| Crystal | System | Theory | Remark | Result |
|---|---|---|---|---|
| HBr on the rutile SnO2 (110) surface, bare | coverage 0.78 per nm², reacted: split into Br (on Sn) and H (on O), 1 Br-H bond opened | ωB97M-V//r2SCAN+rVV10 | not checked against measurements; depends on the slab's thickness | reactive adsorption energy from the gas (negative if exothermic) -2.68 eV |
| Ge(111), with one H on each top Ge atom | etch step (*Ge)3GeH + HF(g) → (*Ge)2GeHF + *GeH (HF breaking the Ge-Ge back bond), 1.25 nm² cell | transition-state theory on r2SCAN+rVV10 | this method missed its lab check on barriers | log10 of the rate of crossing the barrier in s⁻¹ (from the gas at 1 Torr, per free site, 25 °C) -25.3; log10 of the rate of crossing the barrier in s⁻¹ (from the gas at 1 Torr, per free site, 250 °C) -13.1; log10 of the rate of crossing the barrier in s⁻¹ (from the gas at 1 Torr, per free site, 600 °C) -6.5; log10 of the rate constant of crossing the barrier in s⁻¹ (from the adsorbed state, 25 °C) -18.9 |
| amorphous Ta2O5 surface bearing 4.7 OH groups per nm² | reaction Hf(OtBu)4 → Hf(OtBu)3* + OtBu* (Hf(OtBu)4 = tetrakis(tert-butoxo)hafnium), cell footprint 1.27 nm², gas pressure set to 10 Pa | transition-state theory on r2SCAN+rVV10 | this method missed its lab check on sticking probabilities; crowded by its periodic images; one patch of a glass that a learned potential made; the product can fall back, so it assumes a further step that takes 1 s; the slab has a lower form; with estimated vibrations | log10 of the net rate per site in s⁻¹, ignoring competing reactions (150 °C) -5.1; log10 of the net rate per site in s⁻¹, ignoring competing reactions (250 °C) -4.6; log10 of the net rate per site in s⁻¹, ignoring competing reactions (350 °C) -4.4; log10 of the net rate per site in s⁻¹, ignoring competing reactions (450 °C) -6.0 |
| gas-phase dissociative electron attachment e⁻ + TiCp(OMe)3 → Ti(OMe)3⁻ + Cp | - | B2GP-PLYP-D3(BJ)//ωB97X-D3(BJ) | not checked against measurements | thermochemical threshold energy at 0 K 3.23 eV |
| gas-phase electron-impact dissociative ionization SO(OH) + e⁻ → OH⁺ + SO + 2e⁻ | - | PBE0-D3(BJ)//ωB97X-D3(BJ) | not checked against measurements | thermochemical threshold energy at 0 K 15.82 eV |
| amorphous indium gallium zinc oxide with an atomic ratio of In:Ga:Zn = 4:2:3 | Ga atom (with a share of the trapped electrons; neighbours O at 1.82, 1.84 and 1.90 Å; nearest metal In at 2.90 Å; 1.59 Å from the defect) at an O vacancy (charge 0; the missing O was bonded to 2 In and 1 Ga; nearest metals Ga at 1.6 Å, In at 1.8 Å, In at 1.9 Å, In at 3.1 Å and Ga at 3.3 Å) | LAK on r2SCAN geometries | such values missed their lab check; a learned potential made the glass | quadrupole coupling C_Q of ⁷¹Ga 14.3 MHz; field-gradient asymmetry η 0.50 |
| a-In-Ga-O (cation ratio In:Ga = 1:1) | O atom (bonded to 2 In and 1 Ga; 3.56 Å from the defect) at an O vacancy (charge +2; the missing O was bonded to 2 In and 1 Ga; nearest metals In at 2.2 Å, In at 2.4 Å, Ga at 2.8 Å, Ga at 3.1 Å and Ga at 3.4 Å) | r2SCAN meta-GGA | not checked against measurements; a learned potential made the glass; includes a lasting rearrangement of the glass; without the cell's charged background, about 0.2 eV higher per unit of positive charge; with the core hole its sign may differ | initial-state O 1s binding-energy shift (relative to its element's mean in the defect-free film) 0.16 eV; initial-state O 1s binding-energy shift (relative to the same atom without the defect) 0.19 eV |
| [Cr(C5H7O2)(H2O)4]²⁺(aq) | octahedral, quartet, ligand bound by 2 carbonyl O; ligand, in any protonation state: acetylacetonate | ωB97M-V/SMD//B3LYP-D4 with no outer waters | - | intrinsic atomic orbital charge on Cr 1.56 e; intrinsic atomic orbital charge on the acetylacetonate ligand -0.34 e; mean intrinsic atomic orbital charge per water ligand 0.19 e; intrinsic atomic orbital charge on the most positive H 0.450 e; spin population on Cr 2.93 |
| amorphous indium gallium zinc oxide with an atomic ratio of In:Ga:Zn = 1:1:4 | In atom (neighbours O at 2.08, 2.10, 2.12, 2.16 and 2.36 Å; H at 2.41 Å; nearest metal Ga at 3.06 Å; 2.41 Å from the defect) at interstitial H (charge 0; as H on metal; nearest metals Zn at 1.8 Å, Zn at 2.0 Å, In at 2.4 Å, Zn at 2.6 Å and In at 3.0 Å) | r2SCAN meta-GGA | a learned potential made the glass; the structure isn't a minimum in HSE06; this form is never the stable one in HSE06 | net s spin on the atom (in its PAW sphere) -0.002 electrons; net p spin on the atom (in its PAW sphere) -0.001 electrons; net d spin on the atom (in its PAW sphere) 0.003 electrons |
| an isolated pair of neutral H and Ir atoms | lowest electronic state found | scalar-relativistic r2SCAN | - | highest occupied orbital energy (0.7 Å apart) -6.50 eV; highest occupied orbital energy (0.8 Å apart) -6.47 eV; highest occupied orbital energy (0.9 Å apart) -4.70 eV; highest occupied orbital energy (1 Å apart) -4.73 eV; highest occupied orbital energy (1.1 Å apart) -4.76 eV; highest occupied orbital energy (1.2 Å apart) -4.80 eV |
| Si(110)–H surface | loss peak (mostly the Si-H stretch of SiH bonded to Ge and two Si) in the infrared difference spectrum (after less before, reacting groups only, field normal to the surface, 20 cm-1 line width) of the step H* + H* → H2(g) (at two bonded surface atoms (Si-H and Ge-H)), supercell cross-section 1.3 nm² | r2SCAN+rVV10 | not checked against measurements; this method's intensities are noisy on Si and Ge, and weak ones by twofold or more; the product may have lower forms | infrared intensity lost (per cell, as that of one line of the same height) 23 km/mol |
| the gas-phase abstraction Ru(dmbd)(CO)3 + OH → Ru(CH3C(CH2)C(CH2)CH2)(CO)3 + H2O | dmbd: 2,3-dimethylbutadiene | ωB97X-D3(BJ) | - | C-H distance (reacting bond in the first reactant) 1.10 Å; C-H Mayer bond order (reacting bond in the first reactant) 0.96; Hirshfeld charge on the Ru in the first reactant 0.29 e; Hirshfeld charge on the C at the reaction site in the first reactant -0.11 e |
| reaction Ru(EtCp)(dmpd)* + H* → Ru(dmpd)* + EtCpH* on Ru(0001) precovered with 10.1 H per nm² | 1.59 nm² cell, EtCpH: 1-ethylcyclopentadiene, dmpd: 2,4-dimethylpentadienyl | rev-vdW-DF2 | this method missed its lab check on clean surfaces' barriers; the search may have missed a lower arrangement of the layer; only an estimate, as no saddle converged | activation barrier from the separately adsorbed reactants 1.70 eV |
| Cl-modified Cu(111) (6.1 Cl nm⁻² added to the bare surface) | recoil ejection of Cl from the surface, T = 0 K, cell area A = 0.66 nm², outward recoil ⊥ surface, outermost Cl bound to 3 substrate Cu atoms | RPBE on r2SCAN geometries | the same calculation in r2SCAN missed its lab check on differences between elements' cohesive energies | frozen-atom removal energy (to take neutral Cl far away with every atom frozen) 2.88 eV |
| a-Ga-Zn-O (cation ratio Ga:Zn = 1:2) | O atom (bonded to 3 Ga and 1 Zn; 2.57 Å from the defect) at an O vacancy (charge 0; the missing O was bonded to 2 Ga and 1 Zn; nearest metals Ga at 1.5 Å, Ga at 1.6 Å, Zn at 2.0 Å, Zn at 2.7 Å and Zn at 3.6 Å) | LAK on r2SCAN geometries | such values missed their lab check; a learned potential made the glass | quadrupole coupling C_Q of ¹⁷O -2.80 MHz |
| bare NiSi(010), in the setting Pnma, whose b is the shortest axis | surface Si atom (bonded to 4 Ni and Si, and to O of the adsorbate; 0.1 Å above the adsorbate-free surface's top heavy atom; one of 2 alike) beside reacted O2 (split into 2 × O (on Si)), coverage 0.89 per nm² | PBEsol ΔSCF on r2SCAN+rVV10 geometries | its lab check passed, but had no case like this; the thin slab distorts; the surface is metastable, as it has a lower form; other products may be lower | core-level Si 2p3/2 binding energy (from the Fermi level, calibrated to one measured line) 99.99 eV; core-level Si 2p3/2 binding-energy shift (relative to the substrate's own line) 0.23 eV |